[r2SCAN+D3(BJ)] S3TeVW [P3m1, trigonal], neutral point defect v_{S} (site 5 of 6), 36 atoms per supercell, pure elements as reference (remark: doubtful: it includes the strain energy of another functional's geometry): energy of formation = 1.4 eV
[SevenNet-0+D3(BJ) (machine-learned potential)] Mo5S6Se4 [Cm, monoclinic], neutral point defect S_{i}, 30 atoms per supercell, pure elements as reference: energy of formation = 1.6 eV
[DFT-LDA] Hf3S5Te [P31m, trigonal], neutral point defect V_{S} (site 1 of 2), 27 atoms per supercell, pure elements as reference (remark: doubtful: it includes the strain energy of another functional's geometry): energy of formation = 3.7 eV
[MACE-MPA-0 (machine-learned potential)] Ge6PbSi5 [P3m1, trigonal], neutral point defect Pb_{Si} (site 4 of 5), 36 atoms per supercell, pure elements as reference (remark: doubtful: the cell's symmetry or starting geometry may have kept it from a lower structure): energy of formation = 0.9 eV
[DFT-LDA] As3Rh6SbSr [P-6m2, hexagonal], neutral point defect Sr_{i}, 33 atoms per supercell, pure elements as reference (remark: doubtful: it includes the strain energy of another functional's geometry): energy of formation = 4.8 eV
[DFT-LDA] VMo5Ge2 [P-4m2], neutral V-on-Mo antisite (next to 4 Ge, 8 Mo and 2 V), 32-atom cell, from the pure elements (remark: doubtful: it includes the strain energy of another functional's geometry): energy of formation = -0.5 eV
[GGA-PBEsol] Sc4In3N7 [Immm], neutral Sc vacancy (site 1 of 2), 28-atom cell, from the pure elements: energy of formation = 9.4 eV
[r2SCAN+D3(BJ)-ATM] Hf5C4N [C2/m], neutral Hf vacancy (next to 4 C and 2 N), 30-atom cell, from the pure elements (remark: doubtful: it includes the strain energy of another functional's geometry): energy of formation = 7.7 eV
[rVV10] Mo4S7Te [Cm], neutral S vacancy (site 4 of 7), 24-atom cell, from the pure elements: energy of formation = 3.0 eV
[MS2] SnGe14C [P3m1], neutral Sn vacancy, 64-atom cell, from the pure elements (remark: doubtful: it includes the strain energy of another functional's geometry): energy of formation = 1.3 eV
[HSE] CTi2V [P6_3/mmc, hexagonal], neutral vanadium on the titanium site, 32 atoms per supercell, pure elements as reference (remark: doubtful: it includes the strain energy of another functional's geometry): energy of formation = -0.4 eV
[PET-OMAD-S (machine-learned potential)] Ag7Cu3 [R-3m, rhombohedral], neutral point defect V_{Cu} (12-fold site), in the copper-rich limit, using a cell of 40 atoms: energy of formation = 1.0 eV